Computed values

InGaZnO₄ quenched into the amorphous state at 3 K ps⁻¹, In atom (bonded to 5 O at 2.05 to 2.18 Å), quenched structure 3, no defects | r2SCAN with semicore states (remark: such values missed their lab check, which had only other elements; a learned potential made the glass) | C_Q(¹¹⁵In): 166 MHz
pristine am-Al₂O₃ surface, Hf atom (in Cl3Hf; bonded to 3 Cl, and to 2 O of the surface) of reacted HfCl4 (split into Cl3Hf (on Al and O) and Cl (on Al)), adsorbate coverage of 0.90 per nm² | HSE06 ΔSCF on r2SCAN+rVV10 geometries (remark: its lab check passed, but had no case like this; one small patch, and a learned potential made the glass; its calibration, in a metal, may not carry over; other products may be lower; less sure for a transition metal in a compound) | hafnium 4f7/2 ionisation energy referred to the adsorbate-free surface's vacuum level after calibration against a single measured line: 23.53 eV
clean W(110), reaction [CH3O3S]* + HfCp(NMe2)3 → NMe2* + [CH3O3S]Hf(C5H5)(NMe2)2* (HfCp(NMe2)3 = (cyclopentadienyl)tris(dimethylamido)hafnium) at a full inhibitor layer of methanesulfonic acid (bound by MeSO3H → CH3SO3* + ½ H2; 6.1 per nm²), less one molecule per cell,, 10 Pa gas pressure, 1.48 nm² cell | transition-state theory on optB88-vdW//r2SCAN+rVV10 (remark: not checked against measurements; a lower path may exist; from a constrained structure, not a true saddle; the final products' energy is unknown; with estimated vibrations) | log10 of the site-normalised net rate (s⁻¹) at 150 °C, parallel reactions not considered: -64.0 | log10 of the site-normalised net rate (s⁻¹) at 250 °C, parallel reactions not considered: -53.2 | log10 of the site-normalised net rate (s⁻¹) at 350 °C, parallel reactions not considered: -45.8
SiO₂(0001) (α-quartz, 9.7 geminal silanols/nm²), surface O atom (bonded to H, and to C of the adsorbate; accepting an H bond from O, donating an H bond to O; 0.6 Å above the adsorbate-free surface's top heavy atom) beside reacted CH2 (turned into CH3O (with OH from the slab, on Si)), adsorbate coverage of 0.70 per nm² | r2SCAN on r2SCAN+rVV10 geometries (remark: other products may be lower) | O Bader charge (ground state): -1.22 e | Bader charge of O with the core hole (hole charge included): -0.74 e
aqueous-phase silicon–nitrogen bond scission by two HF in silicon nitride modeled as the Si(NHSiH₃)₂(OH)-NHSiH₃ cluster, associative reaction path, 1 M etchant as a preformed complex, 3 added explicit waters | LC-ωPBE-D3(BJ)/SMD//B3LYP-D4 (remark: this method missed its lab check; ωB97M-V's Si-N barriers are far below those from measured etch rates) | ΔG‡(25 °C, largest rise from reactants or any earlier minimum): 47.1 kJ mol⁻¹ | decadic logarithm of the Eyring–Polanyi rate per bond in s⁻¹ at 25 °C with the pre-formed etchant complex at 1 mol dm⁻³: 4.6
wurtzite beryllium monoxide, B substituting for Be (BBe), orientational average, B in an off-center position, net defect charge -1, free-carrier scattering omitted | HSE06 (partly with r2SCAN force constants) + T-matrix and Boltzmann transport (remark: the same calculation in r2SCAN missed its lab check on dopants that give free carriers; the defect's scattering is probably a little low) | defect density required to reduce the lattice thermal conductivity by 10% at 300 K: 5e+18 cm⁻³ | defect density required to reduce the lattice thermal conductivity by 50% at 300 K: 5.5e+19 cm⁻³
TiN(111), with a full layer of O in the places of the next N, and H on one O in three, N atom (in C6H19N2Si, which has no bond to the surface; bonded to 2 C and Si) of reacted SiMe2(NMe2)2 (turned into C6H19N2Si (with H from the slab, with no bond to the surface)), coverage 1.08 per nm² | r2SCAN on r2SCAN+rVV10 geometries (remark: an idealized termination; other products may be lower) | N Bader charge (ground state): -1.58 e
Si(111) with one H on each top Si atom, etch step (*Si)3SiF + HF(g) + NH3(g) → (*Si)2SiF2 + *SiH + NH3(g) (HF breaking the Si-Si back bond, with NH3 as the proton's relay), A = 1.15 nm² per surface cell | RPBE//r2SCAN+rVV10 (remark: r2SCAN+rVV10 missed its lab check on barriers; a higher saddle may lie on the way; the saddle covers only a later part of the step; the saddle covers only part of the step) | activation energy of the reverse reaction, measured from the adsorbed products: 1.28 eV
a-Si₃N₄ with 4.3 NH₂/nm² and 4.3 NH/nm², reaction N-H* + HfI4 → N-HfI3* + HI, 10 Pa gas pressure, 1.16 nm² cell | transition-state theory on ωB97M-V//r2SCAN+rVV10 (remark: not checked against measurements; its edge-sharing tetrahedra may be unusually reactive; one patch of a glass that a learned potential made; other bonds change too; the adsorbed by-product has given its proton to another atom; the slab has a lower form) | Arrhenius activation energy of the gaseous product's desorption step, 250 °C: 0.80 eV | log10 of the desorption rate constant of the gaseous product in s⁻¹ at 250 °C: 8.1
Ag solute atom in the Σ9 (221)/[1-10] symmetric tilt GB of face-centred cubic Cu, substitutional at a Cu site 2.2 Å from the GB plane, one solute per 0.77 nm² | DFT (r2SCAN) (remark: this method missed its lab check) | solute binding energy relative to a substitutional site in bulk Cu, negative if bound: -0.11 eV
decomposition of surface-bound CO₂ to surface-bound CO and O on Ru(0001) already carrying 5.9 O adatoms per nm², lateral cell area: 1.02 nm² | rev-vdW-DF2 (remark: not checked against measurements) | ΔrE for separately adsorbed species: -0.77 eV
the gas-phase dissociative electron attachment e⁻ + NbOBr3 → NbBr3⁻ + O | PBE0-D3(BJ)//ωB97X-D3(BJ) (remark: not checked against measurements) | Eth (thermochemical, 0 K): 4.98 eV
O vacancy in a TaN(001)/amorphous Al₂O₃/TaN(001) stack, site in the amorphous Al₂O₃ film with 3 Al bonds, 5.2 Å from the electrode's outermost plane at interface 1, 8.0×10¹³ cm⁻² | DFT (r2SCAN) (remark: one site in one model; includes a wider rearrangement of the stack; not checked against measurements) | defect formation energy at the electrode Fermi level, referenced to O₂ molecules: 5.45 eV | interface segregation energy of O from this site, nearer interface (negative if favourable): 0.11 eV
surface reaction AlH₂(CH₃)_ads → AlH₂_ads + CH₃_ads on RuAl(100), Al termination | harmonic transition-state theory on optB88-vdW//rev-vdW-DF2 (remark: the same calculation in rev-vdW-DF2 missed its lab check on barriers) | log10 of the rate constant of the forward reaction in s⁻¹ at 200 °C: 0.4 | log10 of the rate constant of the forward reaction in s⁻¹ at 300 °C: 2.5 | log10 of the rate constant of the forward reaction in s⁻¹ at 400 °C: 4.0 | log10(k_rev/s⁻¹) at 300 °C, per site at unit coverages: 5.6 | log10 of the reactive sticking probability at 300 °C: 0.0
SiO₂ on a 4H-SiC(1-100) substrate, O atom (bonded to 1 H at 0.98 Å and 1 Si at 1.61 Å with an angle of 109°; bonded to the added H; 1.3 Å into the amorphous SiO2 from the interface) at interstitial H (charge -1; 0.6 Å into the amorphous SiO2 from the interface) in a stack | HSE06 ΔSCF (remark: atoms' shifts narrowly missed their lab check; one small model of the interface; the H stays a proton, with its electrons on the stack's own atoms) | EB − ⟨EB⟩ for O 1s (average taken inside the amorphous SiO₂ without the defect): -1.81 eV
amorphous InGaZnO_x (In/Ga/Zn molar ratio 1/4/1), O atom (bonded to 2 Ga and 1 Zn at 1.81 to 1.89 Å), quenched structure 1, no defects | HSE06 on r2SCAN geometries (remark: such values missed their lab check; a learned potential made the glass) | ¹⁷O quadrupole coupling C_Q (eQV_zz/h): 5.96 MHz
unimolecular gas-phase decomposition of FeF₂(CO)₄ to FeF₂(CO)₃ + CO | r2SCAN-D4//ωB97X-D3(BJ) (remark: not checked against measurements; a ground state's spin is unsure) | bond dissociation energy at 0 K: 1.25 eV
Ge–H bond scission by OH⁻(aq) in the GeH₂(GeH₃)-H cluster model of germanium, extra explicit H2O: 3, etchant: 1 mol/L, pathway: direct, no adduct | LC-ωPBE-D3(BJ)/SMD//B3LYP-D4 (remark: this method missed its lab check; the change with temperature is unreliable; rough, as its top isn't a saddle; ωB97M-V's barriers for Ge and SiGe are far above those from measured etch rates) | common logarithm of the transition-state theory (TST) rate per bond per second in 1 molar etchant at 80 °C: -8.1
amorphous InGaZnO_x (In/Ga/Zn molar ratio 3/1/1), O atom (neighbours Ga at 1.83 Å (which has 4 O), Ga at 1.89 Å (5 O), Zn at 1.97 Å (5 O)), quenched structure 4, no defects | r2SCAN ΔSCF (remark: not checked against measurements; a learned potential made the glass) | O 1s chemical shift in binding energy, referenced to the average of all O sites in the defect-free film: 0.32 eV
clean Cu₂O(111), ordered monolayer of the sulfonic acid C12H26O3S (R-SO3H → RSO3* + H*, R = dodecyl, H* on a surface anion), molecules packed at 4.84 per nm², 3 to a cell | r2SCAN+rVV10 on rev-vdW-DF2 geometries (remark: this kind of calculation missed its lab check; such changes were mostly too negative; a non-stoichiometric surface may be more stable; not every molecule is bonded to the surface; protons moved, so the layer isn't quite the equation's product; includes a rearrangement of the surface) | work function shift ΔΦ on coating (vacuum-level step, excluding band bending): -0.41 eV
the gas-phase dissociative ionization e⁻ + iPr-amd → (CH3)2CHNCNCH(CH3)2⁺ + CH3 + 2 e⁻, parent molecule: the neutral radical of the N,N'-diisopropylacetamidinato ligand | B2GP-PLYP-D3(BJ)//ωB97X-D3(BJ) (remark: not checked against measurements) | Eth (thermochemical, 0 K): 9.19 eV
surface reaction Ti(CH₃)F₃_ads → TiF₃_ads + CH₃_ads on Al₃Ti(110), Al termination | rev-vdW-DF2 | r(Ti···C) of the scissile bond in the transition structure: 3.68 angstrom | magnitude of the imaginary frequency at the transition state in the rigid-slab approximation: 82 1/cm | net Bader charge on the adsorbate in the activated complex: -2.21 e | E_ZPE(TS) − E_ZPE(IS): -0.05 eV
step from cyclo[CCCH₂CH₂CHCHCH₂CH]* and O* (initial state) to cyclo[CCCH₂CH₂CCHCH₂CH]* and OH* (final state) on the Rh(211) facet | rev-vdW-DF2 (remark: this method missed its lab check) | E_act vs. separately adsorbed reactants: 1.70 eV
Mo substituting for Si at the (110) twin boundary in MnP-type NiSi, 1.47 solute atoms per nm² | DFT (r2SCAN) (remark: not checked against measurements) | E_seg at the most stable site vs. the same site type in bulk NiSi (negative if bound): -1.30 eV
amorphous In-Ga-Zn oxide (In:Ga:Zn = 10:1:1), O atom (bonded to 3 In and 1 Zn at 2.01 to 2.36 Å), defect-free, quenched sample 1 | DFT (r2SCAN) (remark: such values missed their lab check; a learned potential made the glass) | ¹⁷O quadrupole coupling C_Q (eQV_zz/h): -2.70 MHz | EFG asymmetry parameter η: 0.41
a-Ga₂O₃, Ga atom (bonded to 5 O; 3.67 Å from the defect) at an O vacancy (charge 0; the missing O was bonded to 2 Ga; nearest metals Ga at 1.3 Å, Ga at 1.6 Å, Ga at 3.0 Å, Ga at 3.5 Å and Ga at 3.7 Å) | DFT (r2SCAN) (remark: not checked against measurements; a learned potential made the glass; includes a lasting rearrangement of the glass; with the core hole its sign may differ) | initial-state Ga 1s core-level binding energy shift relative to the Ga average in the defect-free film: -0.22 eV | ΔEB(Ga 1s, initial state) with respect to the same site in the defect-free cell: 0.02 eV
two-atom system of uncharged Fe and Mo in free space, lowest state found, V(r)/(Z_1Z_2e²/4πε_0r) | scalar-relativistic r2SCAN (remark: not checked against measurements) | screening function χ at an internuclear separation of 0.6 Å: 0.0373 | screening function χ at an internuclear separation of 0.7 Å: 0.0235 | screening function χ at an internuclear separation of 0.8 Å: 0.0148 | screening function χ at an internuclear separation of 0.9 Å: 0.00952 | screening function χ at an internuclear separation of 1 Å: 0.00616 | screening function χ at an internuclear separation of 1.1 Å: 0.00394
Mo(110), with half a layer of O in threefold hollows (2×1), after adsorbing 3.6 Cl per nm², reaction Cl(g) → Cl(surface), 1.12 nm² cell | rev-vdW-DF2//r2SCAN+rVV10 (remark: r2SCAN+rVV10 missed its lab check; a rebuilt layer, which a real surface needn't reach) | mean ΔE_rxn from zero up to this coverage: -3.84 eV
ligand-exchange intermediate for MoO₂Br₂(g) + Al(CH₃)₂Cl(g) → MoO₂BrCl(g) + Al(CH₃)₂Br(g), singlet state, old and new bonds both present | r2SCAN-D4//ωB97X-D3(BJ) (remark: not checked against measurements) | enthalpy at 298 K with respect to the infinitely separated reactants: -38.7 kJ mol⁻¹
surface reaction TiI₄(ads) + SiH₃(ads) → TiI₃(ads) + SiH₃I(ads) on Si-terminated C54 TiSi₂(111) | harmonic transition-state theory on RPBE//rev-vdW-DF2 (remark: a pose with a barely broken bond is lower) | log10(k_rev/s⁻¹) at 300 °C, per site at unit coverages: 4.1
Mo3Si [Pm-3n], F trapped at a vacancy of Si, F next to 5 Mo, including the vacancy's formation, F taken from HF with release of H2, removed Si referred to the pure element | PBEsol on rescaled r2SCAN geometries (remark: not checked against measurements) | solution energy without ZPE correction: 5.65 eV | ΔE_sol (with r2SCAN ZPE correction): 5.59 eV
vacancy of O at the 180° domain wall on (11-20) in R3c LiNbO3, Y domain wall, defect in charge state +2 at fractional (0.875, 0.25, 0.625) of the non-polar rhombohedral parent cell, 82 Å² of wall area per defect | PBEsol on r2SCAN+rVV10 geometries (remark: not checked against measurements) | activation energy for motion of an equal area of pristine domain wall: 0.172 eV